DFT results

Crystal & Symmetry & Case & Method & Energy of formation [eV per atom] & experimental value \\
\hline
Mo4Tc6O27 & P-3m1 & - & r²SCAN+U & -1.64 & - \\
NiCu$_6$Sn & Pmmn & - & r2SCAN meta-GGA & -0.04 & - \\
AsTeBr & F$\bar{4}$3m & - & r²SCAN+rVV10 & -0.21 & - \\
ZnHf$_2$O$_5$ & Cmc2$_1$ & - & r2SCAN meta-GGA & -3.11 & - \\
InRhO$_2$(OH)$_2$ & Pm & - & r²SCAN+rVV10 & -1.31 & - \\
Mn$_2$NbSi & Fm$\bar{3}$m & - & r2SCAN meta-GGA & -0.23 & - \\
AuAl & P2$_1$2$_1$2$_1$ & - & r2SCAN meta-GGA & -0.38 & AuAl (β): formation enthalpy -77.4 kJ/mol \\
Ta$_5$Sn$_4$ & P4/m & - & r2SCAN meta-GGA & 0.16 & - \\
beta1-trinickel silicide & - & spin-unpolarized & r2SCAN meta-GGA & -0.44 & Ni3Si (Pm-3m): formation enthalpy -35.5 kcal/mol (298 K) \\
La$_3$Rh$_2$Pt & R$\bar{3}$ & - & r2SCAN meta-GGA & -0.96 & - \\
TiIrF5 & P4/m & - & r²SCAN+U & -2.75 & - \\
V2Cr3Si & P-1 & - & r2SCAN meta-GGA & -0.21 & - \\